First-principles data

compound & space group & system & theory & remark & result \\
\hline
gas-phase elimination of atomic chlorine from WO2Cl⁺ yielding WO2⁺ & - & - & ωB97M-V//ωB97X-D3(BJ) & not checked against measurements & dissociation energy at 0 K 4.09 eV \\
SiHI3 adsorbed on Co/Si-terminated CoSi(100) & - & - & detailed balance with unit sticking on r2SCAN+rVV10//rev-vdW-DF2 & the same calculation in rev-vdW-DF2 missed its lab check on binding energies; an adsorbate has partly split; some starts fell apart, so it may be short-lived; the slab's lower magnetic state isn't used & log10 of the desorption rate constant in s⁻¹ (200 °C) -14.1; log10 of the desorption rate constant in s⁻¹ (300 °C) -8.7; log10 of the desorption rate constant in s⁻¹ (400 °C) -4.9 \\
GaAl7N8 & Cm & Ni on Ga's site, an ordered alloy & r2SCAN with HSE06 band edges & less sure for a partly filled d or f shell; the host's gap may be too narrow; this method missed its lab check & transition level above valence band (+1/0) 0.69 eV; transition level below conduction band (+1/0) 4.54 eV; transition level above valence band (0/-1) 2.60 eV; transition level below conduction band (0/-1) 2.62 eV; transition level above valence band (-1/-2) 4.81 eV; transition level below conduction band (-1/-2) 0.42 eV \\
one Cl2 molecule on free-standing monolayer h-BN with a four-atom hole (one N and its three neighbours) whose 6 rim atoms are replaced by O & - & - & transition-state theory on rev-vdW-DF2 on r2SCAN+rVV10 geometries & not checked against measurements; rough, by a factor of ten or more; no tunnelling & log10 of the rate of crossing the barrier through the sheet in s⁻¹ (per opening, from the gas at 1 bar, 25 °C) -23.4; log10 of the rate of crossing the barrier through the sheet in s⁻¹ (per opening, from the gas at 1 bar, 400 °C) -7.8 \\
reaction Co(Me-amd)* → Co* + Me-amd* on Si-terminated CoSi2(111) & - & Me-amd: N,N'-dimethylacetamidinate & rev-vdW-DF2 & this method puts whole depositions too far uphill & reaction energy (each species adsorbed separately) 0.31 eV \\
a-InGaZnO4 (cooling rate 270 K/ps) & - & Zn atom (neighbours O at 1.96, 2.00 and 2.06 Å; H at 1.59 Å; nearest metal In at 3.05 Å; 1.59 Å from the defect) at an O vacancy holding two H (charge 0; as two H on metals; the missing O was bonded to 2 In and 2 Zn; nearest metals Zn at 1.8 Å, Zn at 2.0 Å, In at 2.2 Å, Ga at 3.4 Å and Ga at 3.5 Å) & r2SCAN & such values missed their lab check; a learned potential made the glass; includes a lasting rearrangement of the glass & quadrupole coupling C_Q of ⁶⁷Zn -23.1 MHz; field-gradient asymmetry η 0.83 \\
monoclinic hafnium oxide & - & titanium at the hafnium position, total magnetic moment 0 μB for q = 0 and 1 μB for q = -1 & DD-r2SCAN & - & transition level above valence band (0/-1) 4.05 eV; transition level below conduction band (0/-1) 2.53 eV \\
gas-phase reaction Hf(NMe2)3(OSiMe3) → Hf(NMe2)3 + OSiMe3 & - & - & a collision-limit estimate on CCSD(T)//PBE0-D3(BJ) & not checked against measurements & log10 of an upper bound on the high-pressure rate constant in s⁻¹ (200 °C) -46.9; log10 of an upper bound on the high-pressure rate constant in s⁻¹ (300 °C) -35.3; log10 of an upper bound on the high-pressure rate constant in s⁻¹ (400 °C) -27.1 \\
dissociative ionization of gaseous ZnBrI into ZnBr + I⁺ + 2 e⁻ by electron impact & - & - & B2GP-PLYP-D3(BJ)//ωB97X-D3(BJ) & not checked against measurements & thermochemical threshold energy at 0 K 13.46 eV \\
Sc + Pt system (two neutral atoms in free space) & - & lowest-lying state found, measured from the free-atom dissociation limit & scalar-relativistic ωB97M-V & not checked against measurements; lacks spin-orbit coupling, which matters here & interaction energy (1 Å apart) 142.7 eV; interaction energy (1.1 Å apart) 87.10 eV; interaction energy (1.2 Å apart) 52.67 eV; interaction energy (1.3 Å apart) 31.13 eV; interaction energy (1.4 Å apart) 17.54 eV; interaction energy (1.5 Å apart) 8.940 eV \\
an extra Cu atom in amorphous GeO2 & - & charge -1, Fermi level at mid-gap, mean over cells' lowest sites & PBEsol on r2SCAN geometries & not checked against measurements; a learned potential made the glass & solution energy (against bulk Cu) 2.62 eV; solution energy (against a free Cu atom) -1.45 eV \\
a-Si2N2O & - & reaction Si-O + HF → Si-F + H-O of one molecule with one Si-O bond, at one 1.68 Å bond selected for a low product energy, attacked Si coordinated by 3 O and 1 N, leaving O by 2 Si, Si–O–Si angle 89° & r2SCAN+rVV10 & a learned potential made the glass; other bonds change too; the molecule splits at another bond first & zero-point correction to the reaction energy (from the free gas and the empty glass) 0.12 eV \\